First-principles data

Crystal & Space group & System & Functional & Remark & Result \\
\hline
porous OSG (SiCOH) network of composition Si$_{27}$C$_{18}$O$_{45}$H$_{54}$ with three Si atoms for every two methyl groups & - & reaction Si-O + H2S → Si-SH + H-O of one molecule with one Si-O bond, one typical bond, r = 1.61 Å, θ(Si–O–Si) = 149°, nearest neighbors of attacked Si: 4 O, of leaving O: 2 Si & r2SCAN+rVV10 & barely checked against measurements; the glass is a bond-switching model; probably about 0.2 eV too low, to judge by coupled cluster on molecules & transition-state energy (relative to the free gas and the empty glass) 1.85 eV; activation barrier (from the molecule's lowest state beside the bond) 2.26 eV \\
α-cristobalite SiO2(101) with 4.9 single silanols per nm² & - & band of the rock of CH3 bonded to C (the highest in wavenumber of 5 such; 2 modes per cell) at the reacting site after the step O-SiMe3* + [AlMe2(OiPr)]2 → O-Al2Me3(OiPr)2* + SiMe4 (earlier: SiMe3(NMe2) binds at O-H and loses NMe2 as HNMe2), 1.6 nm² cell & rev-vdW-DF2 & such values missed their lab check in r2SCAN+rVV10; the product may have lower forms & harmonic wavenumber (intensity-weighted mean) 1160 cm-1 \\
O vacancy near the interface of ZrO$_2$ on SiO$_2$ on Si(001) & - & 4.7 Å into the amorphous ZrO2 from interface 3, the second interface of SiO2 with ZrO2, at a site bonded to 3 Zr, Fermi level at the VBM of Si, against O2 molecules & HSE06 & one site in one model; not converged with the cell's size; not checked against measurements & formation energy (charge -1) 7.62 eV \\
AlNi & No. 221 & shear plane (110), shear direction [1$\bar{1}$0], remaining stresses zero & PBEsol & the same calculation in r2SCAN missed its lab check; in r2SCAN an instability sets in before the peak & ideal shear strength (first peak of the true stress) 20.5 GPa \\
clean Ag(111) surface & - & Cl atom (in ClMoO2; bonded to Mo) of the adsorbed product of the step MoO2Cl2 → MoO2Cl* + Cl*, adsorption density 0.87 nm⁻² & PBEsol ΔSCF on r2SCAN+rVV10 geometries & not checked against measurements; the product may have lower forms & core-level Cl 2p3/2 binding-energy shift (relative to Cl bonded to Mo in gaseous MoO2Cl2, after adding the adsorbate-free surface's work function) -3.40 eV \\
alpha-Al$_2$O$_3$ & No. 167 & tantalum at an interstitial site, most stable geometry for each charge state & r2SCAN & the same atoms are lower as another defect; a doubtful state; not checked against measurements & relaxation volume (charge +4, Fermi level at the valence band top) 25.9 Å³; relaxation volume (charge +4, Fermi level at the conduction band bottom) 57.8 Å³ \\
amorphous gallium zinc oxide with an atomic Ga:Zn ratio of 2:1 & - & Ga atom (with a share of the trapped electrons; neighbours O at 1.84, 1.85 and 1.95 Å; nearest metal Ga at 2.43 Å; 1.62 Å from the defect) at an O vacancy (charge 0; the missing O was bonded to 2 Ga and 2 Zn; nearest metals Ga at 1.6 Å, Ga at 1.8 Å, Zn at 2.5 Å, Zn at 2.6 Å and Zn at 2.8 Å) & r2SCAN & a learned potential made the glass & gain of s electrons in the atom's sphere (relative to the same atom without the defect) 0.07 \\
oxygen vacancy near the interface of (110)-oriented In$_{0.5}$Ga$_{0.5}$As with Al$_2$O$_3$ & - & 4.2 Å into the amorphous Al2O3 from interface 2, the lower (110) face of In0.5Ga0.5As against Al2O3, at a site bonded to 3 Al & HSE06 & one site in one model & net spin moment (charge state +2) 0.00 μB; shortest distance across the vacancy, Al-Al (charge state +2) 3.01 Å \\
aqueous cleavage of the Si-Sb bond of SiH2(OH)-SbH2 (a cluster model of antimony-doped silicon) by HF2⁻ with NH4⁺ & - & associative mechanism, 3 additional explicit waters, preformed etchant complex at 1 mol/L & ωB97M-V/C-PCM//B3LYP-D4 & this method missed its lab check & Gibbs energy barrier at 25 °C (largest rise from the reactants or any minimum reached first) 49.8 kJ/mol; log10 of the Eyring rate per bond in s⁻¹ (25 °C, 1 mol/L of preassociated etchant) 4.1 \\
α-AlF$_3$(11$\bar{2}$0) surface & - & ligand transfer F* + HI → I* + HF, which hands I to a top Al atom (originally bonded to 5 F), 1.39 nm² supercell & HSE06-D3(BJ)//r2SCAN+rVV10 & r2SCAN+rVV10 missed its lab check on barriers; a more strongly bound state lies off this path & overall barrier (largest rise from any state to a later one, desorption included) 0.91 eV \\
vapor-phase exchange reaction [Ta(N(CH$_3$)$_2$)5] + SiH$_2$Cl$_2$ → [TaH(N(CH$_3$)$_2$)4] + SiHCl$_2$N(CH$_3$)$_2$ & - & - & ωB97M-V//ωB97X-D3(BJ) & not checked against measurements & transition-state enthalpy at 298 K (relative to the separated reactants, singlet path, step 2 of 2) 1.0 kJ/mol \\
a-InGaZnO (In:Ga:Zn = 2:1:1) & - & O atom (bonded to 1 In and 3 Zn; to 1 In and 4 Zn without the defect; 3.17 Å from the defect) at an O vacancy holding one H (charge -1; as H on metal; the missing O was bonded to 2 In and 1 Ga; nearest metals In at 2.0 Å, In at 2.1 Å, Ga at 2.1 Å, Zn at 2.7 Å and Zn at 3.2 Å) & HSE06 on r2SCAN geometries & such values missed their lab check; a learned potential made the glass; it may ionize in a larger cell; metals trap two of the electrons, and in HSE06 such forms are almost never as stable as charge +1 & quadrupole coupling C_Q of ¹⁷O 1.72 MHz \\